Computed values

InGa5Al2N8 (C222, No. 21), neutral gallium-on-aluminum antisite (GaAl), calculated in a cell of 32 atoms | DFT (PBEsol) | calculated largest spacing between adjacent energy levels near the Fermi level 1.654 eV | calculated HOMO-LUMO gap 1.654 eV
Sc3GaO (P63/mmc) | HSE06 hybrid DFT | density of states N(E) averaged over approximately E_F ± 0.4 eV 0.664 states/eV per atom
TiNb2Mo3 (Amm2, No. 38), (0 1 0) surface plane, 4.6-Å-thick slab | AM05 | density of states N(E) averaged over approximately E_F ± 0.2 eV 1.333 states/eV per atom
ZrTeSe4 (C2/m, No. 12), two-dimensional structure, 1 ML | TM | electron affinity 4.61 eV
Fe3PtNi2 (P4/mmm, No. 123), (1 1 0) surface plane, 3.6-Å-thick slab | DFT (PBEsol) | WF 4.86 eV
HfZrAsP (R3m), neutral N interstitial, 28-atom cell, from the pure elements | r2SCAN meta-GGA (remark: doubtful: two programs disagree under PBEsol) | ΔE_f 0.58 eV
TiNbCu (P4/nmm, No. 129) | AM05 | density of states N(E) averaged over approximately E_F ± 0.4 eV 0.844 states/eV per atom
1T-TiS2, two-dimensional structure, 1 ML | DFT-LDA (remark: doubtful: it includes the strain energy of another functional's geometry) | enthalpy of formation -1.40 eV/atom
Sn2GeSi3N8 (R3m, No. 160) | r2SCAN meta-GGA | cell length a 5.802 Å | unit-cell parameter c 14.59 Å
Sr2Sb2Te (I4/mmm, No. 139), (1 0 1) surface plane, 4.2-Å-thick slab | MS0 | calculated band gap E_g 0.57 eV
Pd2AgCuIn (R3m), neutral Ag-on-In antisite, 35-atom cell, from the pure elements | r²SCAN+D3(BJ) (remark: doubtful: it includes the strain energy of another functional's geometry) | ΔE_f -0.18 eV
InNiSb (F-43m, No. 216), (1 1 0) surface plane, 8.7-Å-thick slab | SG4 (remark: doubtful: it includes the strain energy of another functional's geometry) | surface energy σ 0.79 J m⁻²
K4Ca4AsP3 (I4mm, No. 107) | r2SCAN meta-GGA | volume per atom 31.9 Å^3/atom
Ba3SiO5 (I4/mcm, No. 140), substitutional tellurium on the silicon site (TeSi), 1 in every 4 substituted | HSE06 hybrid DFT | calculated largest spacing between adjacent energy levels near the Fermi level 3.718 eV | calculated HOMO-LUMO gap 3.718 eV
La2Ni2GeSi (P4mm, No. 99), substitutional copper on the silicon site (CuSi), 1 in every 4 substituted | optB88-vdW (remark: doubtful: it includes the strain energy of another functional's geometry) | substitution energy 1.28 eV
Pb2SnS3 (Pmmn, No. 59), (0 0 1) surface plane, 11.8-Å-thick slab | HSE06 hybrid DFT | calculated band gap E_g 1.47 eV